Calculated properties

Calculations on the reaction SiH2Cl2(g) → SiHCl2* + H* (dissociative adsorption) at two bonded surface atoms (bare Si and bare Si) on otherwise H-covered Si(110) (1.25 nm² cell) with transition-state theory on HSE06-D3(BJ)//r2SCAN+rVV10 with a ωB97M-V cluster correction (remark: r2SCAN+rVV10 missed its lab check on barriers) yield a log10 of the rate constant of crossing the barrier in s⁻¹ (from the adsorbed state, 800 °C) of 9.8 and a log10 of the rate constant of crossing the barrier in s⁻¹ (from the adsorbed state, 1000 °C) of 10.1.

With transition-state theory on r2SCAN+rVV10, we obtain for the reaction Mo(CO)6 → Mo(CO)5* + CO (neutral ligand's displacement) on α-cristobalite SiO₂(101) terminated by 4.9 non-geminal single silanol groups per nm² (1.63 nm² surface cell) (remark: not checked against measurements) a log10 of the rate constant of crossing the barrier in s⁻¹ (from the adsorbed state, 300 °C) of 1.3 and a log10 of the rate constant of crossing the barrier in s⁻¹ (from the adsorbed state, 400 °C) of 3.0.

Calculations on the reaction SiH2Cl* → SiHCl* + H* (decomposition of an adsorbed fragment; the group's H moves to a surface Si atom that is three or more bonds from its site, and its Si atom bonds to a surface Si atom that is two bonds from its site) at the two atoms of one dimer (Ge-SiH2Cl and Ge-Cl) on otherwise clean Si(001)-(2×1) surface (2.36 nm² surface cell) with transition-state theory on HSE06-D3(BJ)//r2SCAN+rVV10 (remark: r2SCAN+rVV10 missed its lab check on barriers; a lower path may exist; other bonds change too) yield a log10 of the rate constant of crossing the barrier in s⁻¹ (400 °C) of 0.6, a log10 of the rate constant of crossing the barrier in s⁻¹ (600 °C) of 3.3, a log10 of the rate constant of crossing the barrier in s⁻¹ (800 °C) of 5.0 and a log10 of the rate constant of crossing the barrier in s⁻¹ (1000 °C) of 6.1.